Calculated properties

GGA-PBEsol gives tetragonal CuSnSb$_2$ (space group I$\bar{4}$2d) a D(E) averaged from about 0.4 eV below to about 0.4 eV above E$_F$ of 0.456 states/eV per atom.
HSE gives a neutral vacant zinc site (VZn) (site 2 of 2) in tetragonal Ti$_{12}$AgZn$_3$ (space group P4/mmm) (supercell size: 32 atoms) a D(E) averaged from about 0.4 eV below to about 0.4 eV above E$_F$ of 0.958 states/eV per atom.
HSE predicts that orthorhombic Hf$_2$AlSi$_2$ (space group Immm) has a D(E) averaged from about 0.4 eV below to about 0.4 eV above E$_F$ of 0.357 states/eV per atom.
GGA-PBEsol predicts that a tin-for-aluminum substitution (SnAl) (site 1 of 3) in h-TiAl$_2$ (1 out of 24) has a D(E) averaged from about 0.4 eV below to about 0.4 eV above E$_F$ of 0.483 states/eV per atom.
AM05 predicts that a cadmium-for-tin substitution (CdSn) in tetragonal Pd$_9$Sn$_2$Bi (space group P4/mmm) (x_Cd = 25%) (remark: doubtful: the average over energy may be far from the value at the Fermi level itself, and can even change the other way) has a D(E) averaged from about 0.4 eV below to about 0.4 eV above E$_F$ of 0.460 states/eV per atom.
DFT-LDA predicts that Mn substituting for Co in Mg4Co (space group C2/c) (1 in 6) has a D(E) averaged from about 0.4 eV below to about 0.4 eV above E$_F$ of 0.638 states/eV per atom, a spin polarisation of the electronic states near the Fermi level of -32.95 %, a total magnetic moment per cell of 7.066 μ_B and a highest spin magnetic moment among all atomic sites of 3.020 μ_B.
SCAN gives LaRh6Ge4 (space group P-6m2) a D(E) averaged from about 0.4 eV below to about 0.4 eV above E$_F$ of 0.378 states/eV per atom.
DFT-LDA predicts that monoclinic Zr$_2$AlN (space group C2/m) has a D(E) averaged from about 0.4 eV below to about 0.4 eV above E$_F$ of 0.383 states/eV per atom.
HISS predicts that tetragonal Be$_{12}$Mo (space group I4/mmm) has a D(E) averaged from about 0.4 eV below to about 0.4 eV above E$_F$ of 0.117 states/eV per atom.
r²SCAN predicts that a neutral vacant cobalt site (VCo) (site 1 of 3) in hexagonal Co$_7$Pd (space group P$\bar{6}$m2) (supercell size: 24 atoms) has a D(E) averaged from about 0.4 eV below to about 0.4 eV above E$_F$ of 0.810 states/eV per atom, a spin polarisation of the electronic states near the Fermi level of -68.79 %, a total magnetic moment per cell of 37.97 μ_B and a highest spin magnetic moment among all atomic sites of 2.008 μ_B.
GGA-PBEsol predicts that CuRhCo12Pd2 (space group Imm2) has a D(E) averaged from about 0.4 eV below to about 0.4 eV above E$_F$ of 0.922 states/eV per atom, a spin polarisation of the electronic states near the Fermi level of -55.21 %, a highest spin magnetic moment among all atomic sites of 1.723 μ_B and a formation energy referenced to the P$\bar{6}$m2 phases of RhCo$_6$Pd and CuCo$_6$Pd of -2.441 meV per atom.
r²SCAN+D3(BJ) predicts that a bromine-for-sulfur substitution (BrS) in tetragonal YCu$_2$Sb$_2$S$_2$O$_4$ (space group I4/mmm) (1 out of 8) has a D(E) averaged from about 0.4 eV below to about 0.4 eV above E$_F$ of 0.236 states/eV per atom.
DFT-LDA gives antiperovskite copper palladium nitride a D(E) averaged from about 0.4 eV below to about 0.4 eV above E$_F$ of 0.130 states/eV per atom.
DFT-LDA predicts that orthorhombic CaMoO$_3$ has a D(E) averaged from about 0.4 eV below to about 0.4 eV above E$_F$ of 0.514 states/eV per atom.
r²SCAN predicts that orthorhombic TaNbMnB$_4$ (space group Imm2) has a D(E) averaged from about 0.4 eV below to about 0.4 eV above E$_F$ of 0.244 states/eV per atom, a spin polarisation of the electronic states near the Fermi level of -6.88 % and a highest spin magnetic moment among all atomic sites of 2.735 μ_B.
HISS gives a neutral nickel-on-ruthenium antisite (NiRu) in orthorhombic Ru$_2$Co$_3$NiAl$_6$ (space group Pmmm) (supercell size: 24 atoms) a D(E) averaged from about 0.4 eV below to about 0.4 eV above E$_F$ of 0.171 states/eV per atom.